With r2SCAN, we obtain for the (11-21) surface of Zr2V3Ru (P63/mmc) a surface energy of 2.48 J/m².
With r2SCAN, we obtain for the bismuth cobalt oxide Bi$_{6}$CoO$_{12}$ (P$\bar{1}$) a largest atomic moment of 2.03 μB, a magnetisation of 0.00 T and a lead of parallel spins over the best other order of -4 meV per magnetic atom.
With r2SCAN, we obtain for TiW$_{2}$ intermetallic (P$\bar{3}$m1) a volume of 15.9 Å³ per atom.
With r2SCAN, we obtain for the (10$\bar{1}$4) surface plane of dysprosium tantalum carbide DyTaC$_{2}$ (R$\bar{3}$m) a work function of 3.75 eV.
Calculations on W$_{23}$Rh$_{48}$Ir intermetallic (Pm) with r2SCAN yield a formation energy of -0.26 eV per atom.
Calculations on Y$_{7}$Mn$_{8}$TiTe$_{8}$O$_{48}$ (P$\bar{1}$) with r2SCAN+U yield a shear modulus of 69 GPa and a Young's modulus of 179 GPa.
Calculations on the yttrium chloride YCl (R$\bar{3}$m) with r2SCAN+rVV10 yield a theoretical band gap of a free layer of 0.00 eV.
With r2SCAN, we obtain for the yttrium carbide Y$_{4}$C$_{5}$ (Pbam) a highest vibration at Γ, without the longitudinal shift of 1475 cm⁻¹.